First-principles data

crystal  case  method  remark  change in vacuum level on adsorption (after minus before) [eV]
amorphous SiO₂ with 4.1 OH groups/nm²  intact adsorbed TaF5, surface concentration Γ = 0.69 nm⁻²  r²SCAN on r²SCAN+rVV10 geometries  one small patch, and a learned potential made the glass; the surface is metastable, as it has a lower form  0.41